{"compound": "Nb₃SeO₈", "space_group": "No. 12", "method": "r2SCAN", "density of states within about 0.4 eV of the Fermi level [states/eV per atom]": 0.564}
{"compound": "Be₂Cd₃Se₅", "space_group": "No. 160", "system": "in the unit cell of Be₂Zn₃Se₅", "method": "HSE06", "lowest optical phonon at the zone centre (negative if imaginary) [cm⁻¹]": -29.96}
{"compound": "Y₂ZrN₃", "space_group": "No. 139", "method": "PET-OMAD-S (machine-learned potential)", "energy of formation [eV/atom]": -1.91}
{"compound": "GaBF₄", "space_group": "No. 121", "method": "HSE06", "lattice constant a [Å]": 5.310, "lattice constant c [Å]": 6.904, "density [g/cm³]": 2.671, "mean distance to the nearest neighbour [Å]": 1.626}
{"compound": "Cs2MgI4", "space_group": "I4/mmm", "method": "vdW-DF-C09", "volume [Å³/atom]": 44.5}
{"compound": "Zr₆ZnSn", "space_group": "No. 200", "method": "r2SCAN", "density of states within about 0.2 eV of the Fermi level [states/eV per atom]": 1.056}
{"compound": "MgSc₂Hf", "space_group": "No. 123", "method": "PET-MAD-S 1.6 (machine-learned potential)", "lowest optical phonon at the zone centre (negative if imaginary) [cm⁻¹]": 112.4}
{"compound": "Ca₃SeC₃", "space_group": "No. 187", "method": "rev-vdW-DF2", "computed band gap [eV]": 1.13}
{"compound": "Pt₅IrSi₃", "space_group": "No. 38", "method": "r2SCAN", "density of states within about 0.2 eV of the Fermi level [states/eV per atom]": 0.406}
{"compound": "Na₃Cl₂Br", "space_group": "No. 164", "method": "HSE06", "computed smallest direct gap [eV]": 5.496}
{"compound": "NiRhAl₂", "space_group": "No. 160", "method": "HSE12s+SOC", "volume [Å³/atom]": 13.5}
{"compound": "Mg₂PdAg", "space_group": "No. 123", "method": "SCAN+rVV10", "energy of formation [eV/atom]": -0.53}
{"compound": "HfO2", "space_group": "P42/nmc", "system": "+1.8% shear strain between [001] and [110]", "method": "PBEsol", "energy relative to the unstrained cell [meV/atom]": 0.369, "shear stress [GPa]": 0.599}
{"compound": "Mg₂Zn₃CdSe₄Te₂", "space_group": "No. 1", "method": "r2SCAN", "energy of formation [eV/atom]": -0.92}
{"compound": "aluminum antimonide", "system": "[110]–[001] shear strain: +1.5%", "method": "GW (G0W0 from r2SCAN)", "computed smallest direct gap [eV]": 2.462, "experiment": "unstrained AlSb (zincblende, F-43m): smallest direct gap = 2.22 eV"}
{"compound": "TaRu5", "space_group": "P4/mmm", "system": "on the lattice of TaCu5", "method": "r2SCAN", "resistivity times mean free path, ρλ (along c) [10⁻¹⁶ Ω m²]": 9.729}
{"compound": "Fe₂ZnGaAl₂", "space_group": "No. 38", "method": "PBEsol", "energy of mixing from FeGaAl and FeZnAl in the I4mm structure [meV/atom]": 6.504}
{"compound": "Cu2Ga2S3Se", "space_group": "Cm", "method": "HSE06", "computed smallest direct gap [eV]": 1.304, "experiment": "CuGaS1.5Se0.5 (alloy, I-42d): optical gap = 2.14 eV (temperature not clearly stated, probably 77 K, absorption)"}
{"compound": "GeCu₂O₄", "space_group": "No. 70", "system": "-1% (110) biaxial strain", "method": "HSE06", "remark": "without LO-TO splitting", "top optical phonon [cm-1]": 817}
{"compound": "Nb₄Au₃", "space_group": "No. 191", "system": "in the unit cell of Nb₄Cu₃", "method": "r2SCAN", "mean distance to the nearest neighbour [Å]": 2.531, "mean distance from the Au site to its 4 nearest neighbours [Å]": 2.472}
{"compound": "Zr₂Te", "space_group": "No. 164", "method": "r2SCAN", "lowest optical phonon at the zone centre (negative if imaginary) [cm⁻¹]": 134.0}
{"compound": "ScS", "space_group": "P63/mmc", "method": "LDA", "energy of formation [eV/atom]": -2.12, "experiment": "ScS (NaCl type, Fm-3m): formation enthalpy = -413 kJ/mol (298 K)"}
{"compound": "TiMoCu", "space_group": "No. 129", "method": "optPBE-vdW", "density of states within about 0.2 eV of the Fermi level [states/eV per atom]": 0.553}
{"compound": "Li2HgSiSe2Te2", "space_group": "Fmm2", "method": "HSE06", "computed band gap [eV]": 1.38}